[r²SCAN+rVV10 with HSE06 band edges] boron disulfide (P21/c), missing B atom, site 4e at 0.02 0.13 0.25: unpaired electrons (charge +1) = 0.00, unpaired electrons (charge 0) = 1, unpaired electrons (charge -1) = 0.00
[r²SCAN+rVV10 with HSE06 band edges] NaCsTe (P4/nmm), Cs on the Na site: unpaired electrons (charge +1) = 1, unpaired electrons (charge 0) = 0.00
[r²SCAN with HSE06 band edges] ilmenite-type VCuO3 (R-3), H interstitial defect: unpaired electrons (charge +1) = 0.00, unpaired electrons (charge 0) = 1, unpaired electrons (charge -1) = 0.00
[r²SCAN with HSE06 band edges] YAB (YAl3(BO3)4) (R32), Mg on Al's site (remark: further charges may be stable): unpaired electrons (charge 0) = 1, unpaired electrons (charge -1) = 0.00
[r²SCAN with HSE06 band edges] zinc-blende GeSi (F-43m), Na on Ge's site (remark: further charges may be stable): unpaired electrons (charge -1) = 0.00, unpaired electrons (charge -2) = 1
[r²SCAN with HSE06 band edges] Sr3BO3P (P63/mmc), O-site F: unpaired electrons (charge +1) = 0.00, unpaired electrons (charge 0) = 1, unpaired electrons (charge -1) = 0.00
[r²SCAN+rVV10 with HSE06 band edges] Na2AuSb (Cmcm), interstitial Sb: unpaired electrons (charge +1) = 0.00, unpaired electrons (charge 0) = 1
[r²SCAN with HSE06 band edges] CaAu2O4 (I41/a), La on Ca's site (remark: further charges may be stable): unpaired electrons (charge +1) = 0.00, unpaired electrons (charge 0) = 1
[r²SCAN with HSE06 band edges] tungsten trioxide (P21/c), W-site Nb: unpaired electrons (charge +2) = 1, unpaired electrons (charge +1) = 0.00, unpaired electrons (charge -1) = 0.00
[r²SCAN with HSE06 band edges] Sm2O2CN2 (P-3m1), N self-interstitial (remark: further charges may be stable): unpaired electrons (charge +3) = 0.00, unpaired electrons (charge +2) = 1, unpaired electrons (charge +1) = 0.00, unpaired electrons (charge 0) = 1, unpaired electrons (charge -1) = 0.00, unpaired electrons (charge -2) = 1
[r²SCAN with HSE06 band edges] Hf4CaSr3O12 (Pm), missing Ca atom: unpaired electrons (charge +2) = 0.00, unpaired electrons (charge +1) = 1, unpaired electrons (charge 0) = 0.00, unpaired electrons (charge -1) = 1, unpaired electrons (charge -2) = 0.00
[r²SCAN with HSE06 band edges] ZrPtBa2O6 (Fm-3m), O-site N: unpaired electrons (charge +1) = 2, unpaired electrons (charge 0) = 1, unpaired electrons (charge -1) = 0.00
[r²SCAN with HSE06 band edges] alpha-aluminum fluoride (R-3c), Fe interstitial defect: unpaired electrons (charge +3) = 5, unpaired electrons (charge +2) = 4, unpaired electrons (charge +1) = 3, unpaired electrons (charge -1) = 3
[r²SCAN with HSE06 band edges] B-type scandium oxide, O-site F, site 4i at 0.03 0 0.66 (remark: further charges may be stable): unpaired electrons (charge +1) = 0.00, unpaired electrons (charge 0) = 1
[r²SCAN with HSE06 band edges] Al3GaN4 (Pm), missing Ga atom (remark: further charges may be stable): unpaired electrons (charge +3) = 0.00, unpaired electrons (charge +1) = 4, unpaired electrons (charge 0) = 3, unpaired electrons (charge -1) = 2, unpaired electrons (charge -2) = 1, unpaired electrons (charge -3) = 0.00
[r²SCAN with HSE06 band edges] ScAlTeO6 (P-31c), Zr on Sc's site: unpaired electrons (charge +1) = 0.00, unpaired electrons (charge 0) = 1, unpaired electrons (charge -1) = 0.00
[r²SCAN with HSE06 band edges] K4SnO4 (P-1), Cl on O's site, site 2i at 0.13 0.66 0.58: unpaired electrons (charge +1) = 0.00, unpaired electrons (charge 0) = 1, unpaired electrons (charge -1) = 0.00
[r²SCAN with HSE06 band edges] Ba3P6O6N8 (P-3), N on the O site: unpaired electrons (charge +1) = 2, unpaired electrons (charge 0) = 1, unpaired electrons (charge -1) = 0.00
[r²SCAN with HSE06 band edges] GaInAg2O4 (P-3m1), In on the Ag site (remark: further charges may be stable): unpaired electrons (charge +2) = 0.00, unpaired electrons (charge +1) = 1, unpaired electrons (charge 0) = 0.00
[r²SCAN with HSE06 band edges] CdBeGe2P4 (I-4), Ge-site Sb, site 2b at 0 0 0.5: unpaired electrons (charge +1) = 0.00, unpaired electrons (charge 0) = 1, unpaired electrons (charge -1) = 0.00
[r²SCAN with HSE06 band edges] GaScCu2O4 (P-3m1), O-site N, site 2d at 1/3 2/3 0.42 (remark: further charges may be stable): unpaired electrons (charge 0) = 1, unpaired electrons (charge -1) = 0.00
[r²SCAN with HSE06 band edges] bismuth scandate (Pnma), missing Bi atom, site 4c at 0.11 0.25 0.19 (remark: The perfect crystal gains by a distortion that a defect or a carrier set off in another calculation, so it is probably unstable at 0 K, and these numbers are for the undistorted form): unpaired electrons (charge +1) = 0.00, unpaired electrons (charge 0) = 1, unpaired electrons (charge -1) = 0.00, unpaired electrons (charge -2) = 1, unpaired electrons (charge -3) = 0.00
[r²SCAN with HSE06 band edges] tetragonal zircon bismuth vanadate (I41/amd), vanadium self-interstitial (remark: further charges may be stable): unpaired electrons (charge +5) = 0.00, unpaired electrons (charge +4) = 1, unpaired electrons (charge +3) = 2, unpaired electrons (charge +2) = 3, unpaired electrons (charge +1) = 2
[r²SCAN with HSE06 band edges] double perovskite strontium zinc tungstate (P21/c), H interstitial defect (remark: The perfect crystal gains by a distortion that a defect or a carrier set off in another calculation, so it is probably unstable at 0 K, and these numbers are for the undistorted form): unpaired electrons (charge +1) = 0.00, unpaired electrons (charge 0) = 1, unpaired electrons (charge -1) = 0.00
[r²SCAN with HSE06 band edges] scandium dioxide (C2/m), O-site Cl, site 4i at 0.4 0 0.55: unpaired electrons (charge +1) = 0.00, unpaired electrons (charge 0) = 1, unpaired electrons (charge -1) = 0.00
[r²SCAN with HSE06 band edges] indium vanadate (Cmcm), In-site Mg: unpaired electrons (charge +1) = 0.00, unpaired electrons (charge 0) = 1, unpaired electrons (charge -1) = 0.00
[r²SCAN with HSE06 band edges] double perovskite barium magnesium tungstate, Mg-site Li: unpaired electrons (charge +2) = 1, unpaired electrons (charge +1) = 0.00, unpaired electrons (charge -1) = 0.00
[r²SCAN with HSE06 band edges] low quartz (silica), Cu interstitial defect: unpaired electrons (charge +2) = 1, unpaired electrons (charge +1) = 0.00, unpaired electrons (charge -1) = 0.00
[r²SCAN+rVV10 with HSE06 band edges] K4GeSe4 (P-43n), Se self-interstitial: unpaired electrons (charge +2) = 0.00, unpaired electrons (charge +1) = 1, unpaired electrons (charge 0) = 0.00, unpaired electrons (charge -2) = 0.00
[r²SCAN with HSE06 band edges] Y3CuO6 (P-1), O vacancy, site 2i at 0.48 0.74 0.98 (remark: further charges may be stable): unpaired electrons (charge +2) = 0.00, unpaired electrons (charge +1) = 1
[r²SCAN with HSE06 band edges] hexagonal beta-copper(I) thiocyanate, H interstitial defect: unpaired electrons (charge +1) = 0.00, unpaired electrons (charge 0) = 1, unpaired electrons (charge -1) = 0.00
[r²SCAN+rVV10 with HSE06 band edges] yttrium(III) selenide (Fddd), Y-site Zr, site 16g at 0.12 0.12 0.04 (remark: further charges may be stable): unpaired electrons (charge +1) = 0.00, unpaired electrons (charge 0) = 1